{"compound": "AlGeP", "space_group": "P3m1, trigonal", "method": "DFT-r2SCAN", "vibrational Helmholtz free energy at 50 K [meV atom⁻¹]": 49, "vibrational Helmholtz free energy at 100 K [meV atom⁻¹]": 47, "vibrational Helmholtz free energy at 200 K [meV atom⁻¹]": 36, "vibrational Helmholtz free energy at 298 K [meV atom⁻¹]": 15, "vibrational Helmholtz free energy at 600 K [meV atom⁻¹]": -88, "vibrational Helmholtz free energy at 1000 K [meV atom⁻¹]": -281}
{"compound": "AlGaSe4Zn", "space_group": "I-4, tetragonal", "system": "at 300 K", "method": "DFT-r2SCAN", "phonon thermal conductivity [W/m-K]": 8.6, "κ_lat without phonon-isotope scattering [W/m-K]": 8.9, "lattice thermal conductivity κ_L for 100 nm grains [W/m-K]": 4.1, "thermal diffusivity due to phonons [mm²/s]": 5.4, "isochoric heat capacity Cv [MJ/(m³ K)]": 1.59, "heat-capacity-weighted anharmonic phonon linewidth as a percentage of frequency": 0.71}